{"compound": "clean Pd(111)", "system": "ordered monolayer of the carboxylic acid C9H18O2 (R-COOH → RCOO* + ½ H2, R = octyl), 3.81 molecules/nm², 1 per cell", "method": "BEEF-vdW on rev-vdW-DF2 geometries", "remark": "this kind of calculation missed its lab check; r2SCAN+rVV10's magnetism here may be an artefact; such changes were mostly too negative", "WF shift vs. uncoated substrate [eV]": -1.00}
{"compound": "clean Rh(111)", "system": "ordered monolayer of the phosphonic acid C11H25O3P (R-PO(OH)2 → RPO3H* + ½ H2, R = undecyl), 3.22 molecules/nm², 1 per cell", "method": "optB88-vdW on rev-vdW-DF2 geometries", "remark": "this kind of calculation missed its lab check; such changes were mostly too negative; noisy by about 0.05 eV", "WF shift vs. uncoated substrate [eV]": -1.28}